DFT results

Crystal, Space group, Case, Method, Remark, Specific surface energy [J/m2]
Pt4Ge3Sb2Te3, P1, (100) surface, r²SCAN+rVV10, -, 0.90
Sn4Sb, R-3m, (01-18) surface, r²SCAN, -, 0.42
Cr3GaMn2Se8(0001), R-3m, -, r²SCAN, -, 0.55
V4CAs3(20-21), P63/mmc, -, r²SCAN, -, 1.91
GaCsSBr2(2 0 -1), C2/m, -, r²SCAN, -, 0.06
Tm3S4(0 0 1), Pmmm, -, r²SCAN+rVV10, -, 0.76
IrPSe(0 1 0), Pca21, -, r²SCAN+rVV10, -, 1.22
GaLiGeSe4(1 0 0), I-4, -, r²SCAN+rVV10, -, 0.63
Ru3VC(2 1 0), Pm-3m, -, r²SCAN, -, 2.10
Pt3Si2(1 0 0), P21/m, -, r²SCAN, -, 1.03
Al2MgTe4(0 1 0), Amm2, -, r²SCAN+rVV10, -, 0.37
NbSrO3(1 0 0), Pnma, -, r²SCAN, -, 1.46
Sn2HgMgAs4(1 1 4), I-4, -, r²SCAN+rVV10, -, 0.72
OsNiNb(0 1 2), Pnma, spin-paired calculation, r²SCAN, -, 2.74
BeGaBO4, R-3, (21-31) surface, r²SCAN, -, 1.09
copper cobaltite(0 0 1), I41/amd, -, r²SCAN, may be polar, 1.48
Al4Ge3O12(2 0 1), C2/m, -, r²SCAN, -, 1.21
CdAsP(2 1 1), I212121, -, r²SCAN+rVV10, -, 0.74
SnAl3KP4(0001), P63mc, -, r²SCAN+rVV10, may be polar, 0.72
ReWSi2(11-20), P-6m2, -, r²SCAN, -, 2.63
Be6Co2B(11-21), P-62m, -, r²SCAN, -, 1.75
SnTi5Te2(1 0 1), I4/mcm, -, r²SCAN+rVV10, -, 1.17
dimagnesium silicate(11-20), P-3m1, -, r²SCAN, -, 1.62
thallium bismuth ditelluride(10-17), R-3m, -, r²SCAN+rVV10, -, 0.36
CaLi2O(1 1 1), P4/nmm, -, r²SCAN, -, 0.59
NaSiAsS(1 1 1), Amm2, -, r²SCAN+rVV10, perhaps lowered by a distortion, 0.16
GaMgLi2(1 0 0), F-43m, -, PBEsol, -, 0.93
BiAl3GaInSb4(11-20), R3m, -, r²SCAN+rVV10, -, 0.64
lutetium orthoaluminate(10-11), P63/mmc, -, r²SCAN, -, 1.36
orthorhombic platinum monosilicide(0 1 1), -, -, r²SCAN, -, 1.23
Sn2CdCu5Te4Se4(1 0 1), P-42m, -, PBEsol, -, 0.42
Ti3ZrN3(1 0 1), Cm, -, PBEsol, -, 1.88